First-principles data

According to r2SCAN with HSE06 band edges, a native calcium interstitial in SrCaO2 (No. 141) (under the most favorable growth conditions for the defect) (remark: further charges may be stable) has a defect formation energy at mid-gap of 2.53 eV.